First-principles data

A (001) surface slab of NiSi (approx. thickness 14 Å, Pd instead of the outermost Ni) was studied in PBE+rVV10L, where its WF equals 4.63 eV. Na$_2$Se$_3$Zr [P$\bar{1}$, triclinic] was studied in DFT (PBEsol), where its ρ equals 4.414 g cm⁻³, its mean nearest-neighbor separation equals 2.669 Å, its unit cell dimension a equals 5.649 Å, its b lattice parameter equals 6.865 Å, its cell length c equals 8.455 Å and its mean nearest-neighbour (NN) distance of zirconium for a coordination number of 4 equals 2.635 Å. A neutral interstitial O atom in wurtzite GaN [P6$_3$mc, hexagonal] (36-atom host supercell) was studied in DFT (PBEsol), where its maximum displacement of a host atom from its unrelaxed position equals 0.532 Å. Bi$_3$SbTe$_6$ [Pm, monoclinic] was studied in DFT-LDA, where its mean atomic volume equals 33.2 Å³/atom. A 2D sheet of AlInSe$_2$Te [Cm, monoclinic] (2 monolayers) was studied in DFT-LDA (remark: doubtful), where its WF equals 5.54 eV. Within TPSS, ordered Ge$_{0.75}$Si$_{0.25}$ [Pmn2$_1$, orthorhombic] is found to have a calculated widest gap in the density of states around E$_F$ of 0.208 eV and a calculated occupied-unoccupied gap of 0.208 eV. ordered K$_{0.5}$Na$_{0.5}$LiSe [P4mm, tetragonal] (biaxially strained by +1% in the (001) plane) was studied in WC, where its calculated widest gap in the density of states around E$_F$ equals 2.087 eV and its calculated occupied-unoccupied gap equals 2.087 eV. C$_2$NbSi [R3m, rhombohedral] was studied in PET-MAD-S 1.6 (machine-learned potential) (remark: without LO-TO splitting), where its top zone-centre optical mode equals 762 cm-1.